DFT results

compound	symmetry	system	method	result
Ba2GeSe4	P21/m	+1% biaxial strain in the (100) plane	r²SCAN	hole effective mass (harmonic mean over directions) 0.512 m_0; E<sub>strained</sub> − E<sub>unstrained</sub> 0.764 meV/atom; average in-plane normal stress (+ tensile, − compressive) 0.419 GPa
Ta3Ga4	Immm	-	r²SCAN	average DOS within approximately ±0.2 eV of the Fermi level 0.442 states/eV per atom